Simulation summary

| Compound | Case | Theory | Remark | Result |
|---|---|---|---|---|
| O site occupied by H in a stack of amorphous SiO2 between two Ru(0001) contacts with an extra 1.1 O per nm² | 10.3 Å from the electrode's outer plane at interface 1, in the amorphous SiO2, at a site bonded to 2 Si, 10.5×10¹³ per cm² | LAK | one site in one model; another charge is nearly as low | charge state at the electrode's Fermi level 0.00 e; number of Bader electrons that the electrode gains from the defect 0.00; Bader charge of the H atom -0.72 e |
| N on O's site in a stack of amorphous Al2O3 between Mo(110) electrodes with 6.2 more O per nm² | 5.2 Å from the electrode's outer plane at interface 1, in the amorphous Al2O3, at a site bonded to 3 Al, 8.9×10¹³ per cm² | LAK | one site in one model | charge state at the electrode's Fermi level -1 e; number of Bader electrons that the electrode gains from the defect -0.48; Bader charge of the N atom -2.44 e |
| V_O in TiN(001)/a-Ta2O5/TiN(001) with 5.2 additional O/nm² | 6.2 Å from the electrode's outer plane at interface 1, in the amorphous Ta2O5, at a site bonded to 3 Ta, 8.6×10¹³ per cm² | HSE06 | one site in one model | charge state at the electrode's Fermi level 2 e; number of Bader electrons that the electrode gains from the defect 0.65; shortest distance across the vacancy, Ta-Ta 3.70 Å |
| single missing O atom in a stack of monoclinic ZrO2(010) between two TiN(001) electrodes with 5.5 further O atoms per nm² | 4.6 Å from the electrode's outer plane at interface 1, in the monoclinic ZrO2, at a site bonded to 3 Zr, 9.2×10¹³ per cm² | LAK | one site in one model | charge state at the electrode's Fermi level 2 e; number of Bader electrons that the electrode gains from the defect 0.91 |
| O vacancy in a stack of orthorhombic Hf0.5Zr0.5O2 between W(001) electrodes with 6.0 more O per nm² | 6.5 Å from the electrode's outer plane at interface 2, in the orthorhombic Hf0.5Zr0.5O2, at a site bonded to 1 Hf + 2 Zr, 7.5×10¹³ per cm² | LAK | one site in one model | charge state at the electrode's Fermi level 2 e; number of Bader electrons that the electrode gains from the defect 0.85 |
| interstitial O in a Mo(110)/m-HfO2(010)/Mo(110) stack | 9.8 Å from the electrode's outer plane at interface 1, in the monoclinic HfO2, 9.4×10¹³ per cm² | LAK | one site in one model; the defect moves or rebonds away from this site | charge state at the electrode's Fermi level -2 e; number of Bader electrons that the electrode gains from the defect -0.55; Bader charge of the O atom -1.35 e |
| interstitial H in a stack of amorphous HfO2 between TiN(111) electrodes with 5.2 more O per nm² | 8.9 Å from the electrode's outer plane at interface 1, in the amorphous HfO2, 8.6×10¹³ per cm² | r²SCAN | one site in one model; the defect moves or rebonds away from this site | charge state at the electrode's Fermi level 0.00 e; number of Bader electrons that the electrode gains from the defect 0.07; Bader charge of the H atom -0.59 e; length of the H atom's shortest bond, to Hf 1.95 Å |
| an O vacancy in a stack of amorphous Al2O3 between W(110) electrodes | 8.4 Å from the electrode's outer plane at interface 2, in the amorphous Al2O3, at a site bonded to 3 Al, 8.8×10¹³ per cm² | HSE06 | one site in one model | charge state at the electrode's Fermi level 2 e; shortest distance across the vacancy, Al-Al 3.23 Å |